DFT-PBEsol gives Zr2CaBaO6 (Imm2, No. 44) a volume of 14 Å³ per atom.

HSE06@PBE gives a neutral O vacancy (next to 2 Hf) in Ba2HfZrO6 (P4/mmm) (30-atom cell) a computed widest gap near the Fermi level of 3.558 eV and a computed gap between filled and empty levels of 1.170 eV.

rev-vdW-DF2 gives C49 HfSi2 (Cmcm) a density of states within about 0.2 eV of the Fermi level of 0.226 states/eV per atom.

DFT-PBEsol gives a (100)-oriented InAg2N2I surface (I-4m2, No. 119) (4.3 Å film) a density of states within about 0.2 eV of the Fermi level of 0.743 states/eV per atom.

PBE+D3(BJ) predicts that a sheet of V2O2ClBr (Pmm2, No. 25) (2 layers) has a magnetic moment of 0.7 μB per atom.

PET-OMAD-S (machine-learned potential) gives a neutral missing Au atom (V_Au) (site 3 of 3) in Sn3Au3CuAg (Pm, No. 6) (32-atom cell, from the pure elements) a formation energy of 1.0 eV.

DFT-PBE predicts that a neutral missing Al atom (V_Al) (site 4 of 7) in Os4Al13 (P-1, No. 2) (34-atom cell) has a density of states within about 0.4 eV of the Fermi level of 0.326 states/eV per atom.

DFT (LDA) gives a (10-10)-oriented wurtzite InP surface (P63mc, No. 186) (3.6 Å film) an ionization energy of 5.5 eV. When InP (F-43m) is measured, the ionisation energy is 5.7 eV (photoemission threshold).

DFT-PBEsol gives a (10-10)-oriented WTeO6 surface (R-3, No. 148) (5.9 Å film) an ionization energy of 8.6 eV.

PBE+D3(BJ) predicts that Bi on the Se site (Bi_Se) (next to 3 Mo) in MoTaS2Se2 (P3m1, No. 156) (1 in 8) has a density of states within about 0.4 eV of the Fermi level of 0.494 states/eV per atom.

DFT-r2SCAN gives Li4SeSO8 (P-1) (remark: doubtful) a hole mass (harmonic mean over directions) of 8.618 m_e.

DFT-PBEsol gives the (010) surface of HfO2 (Pca21) (10.0 Å film) a computed smallest direct gap of 3.645 eV. Experiment gives bulk HfO2 (phase not stated) a smallest direct gap of 5.9 eV.

SevenNet-l3i5 (machine-learned potential) gives a neutral missing Mo atom (V_Mo) (site 1 of 2) in Mo3TaN4 (P-6m2, No. 187) (32-atom cell, from the pure elements) a formation energy of 1.0 eV.

LAK gives a (100)-oriented SnHfO4 surface (Cmmm, No. 65) (13.4 Å film) an electron affinity of 5.6 eV.

DFT-PBEsol gives Nb3Zr2Si2N3 (Cm, No. 8) a formation energy of -1.0 eV per atom.

DFT-PBE predicts that a (001)-oriented monoclinic TaLaO4 surface (P21/c, No. 14) (7.6 Å film) has an ionization energy of 5.6 eV.

DFT-PBEsol predicts that Cu on the Cd site (Cu_Cd) in CdZn3Se4 (P-43m, No. 215) (1 in 4) (remark: doubtful: it includes the strain energy of another functional's geometry) has a substitution energy of 1.2 eV.

DFT-PBE gives a (110)-oriented Sn2Cd2Ni3 surface (C2/m, No. 12) (7.7 Å film) a mean distance to the nearest neighbour of 2.554 Å, a distance between the film's outermost nuclei of 6.827 Å and a shortest distance between two atoms of 2.489 Å.

DFT (LDA) gives a neutral W-on-Se antisite defect (W_Se) (site 2 of 2) in W3S4Se2 (Cm, No. 8) (27-atom cell, from the pure elements) (remark: doubtful: it includes the strain energy of another functional's geometry) a formation energy of 6.2 eV.

vdW-DF-cx gives the (11-20) surface of Ge3C (P3m1) (7.2 Å film) a computed band gap of 0.5 eV.

DFT-PBEsol gives a neutral O vacancy in beta-MnO2 (P42/mnm) (24-atom cell) a mean outward shift of the defect site's first shell of neighbours of 0.088 Å and a largest shift of a host atom of 0.146 Å.

DFT-PBEsol gives the (100) surface of ThCu2Si2 (I4/mmm) (8.2 Å film) a computed band gap of 0.0 eV.

r2SCAN+SOC predicts that YGe3 (Cmcm, No. 63) has a computed band gap of 0.0 eV.

DFT (LDA) predicts that a (11-20)-oriented InCdScO4 surface (R3m, No. 160) (5.2 Å film) has an ionization energy of 5.7 eV.